## Zn3Ga5 (R-3m, rhombohedral), neutral Ga-site vacancy (next to 6 Ga), supercell of 32 atoms, under gallium-rich conditions
DFT (r2SCAN) results
remark: doubtful
formation energy: -0.19 eV

## BaLaSi2 (Cmcm, orthorhombic)
DFT-PBEsol results
density of states within about 0.4 eV of the Fermi level: 0.667 states/eV per atom

## MgTi4S8 (R-3m, rhombohedral), Se dopant on a S site (4-fold site), 12.5% Se doping
DFT (r2SCAN) results
lattice constant a: 6.887 Å
lattice constant c: 18.68 Å
mean distance from the doped site to its 4 nearest neighbours: 2.603 Å
change in volume per atom: 2.099 %

## HfTiSnSe2S4 (Cm, monoclinic)
GAM results
remark: doubtful
electron effective mass: 0.94 m_e

## BaCaZnBi2 (Cmc2_1, orthorhombic)
DFT (r2SCAN) results
hole mass (harmonic mean over directions): 0.197 m_e

## Ti3Mo4RuN8 (Cm, monoclinic), neutral Mo-site vacancy (site 3 of 4), simulation box of 32 atoms
hybrid DFT (HSE06) results
density of states within about 0.4 eV of the Fermi level: 0.224 states/eV per atom

## Ba4GaGe7 (P-6m2, hexagonal)
hybrid DFT (HSE06) results
calculated band gap: 0.00 eV

## (010) Ta3Mo surface (P2_1/m, monoclinic), film 9.2 angstroms in thickness
rev-vdW-DF2 results
remark: doubtful: it includes the strain energy of another functional's geometry
surface energy: 2.83 J/m2

## CuZnAs (P63mc), (11-20) surface, 8.2 Å film
hybrid DFT (HSE06) results
ionization potential: 4.91 eV

## ScGe (C2/c), Sn substituting for Ge, 1 in 14
WC results
density of states within about 0.4 eV of the Fermi level: 0.527 states/eV per atom

## (010) SrPt2InSb surface (P2_1/m, monoclinic), film 9.0 angstroms in thickness
DFT (r2SCAN) results
calculated band gap: 0.00 eV

## Cs2Cu2SSe (Amm2), (010) surface, 8.0 Å film
DFT (r2SCAN) results
surface energy: 0.33 J/m2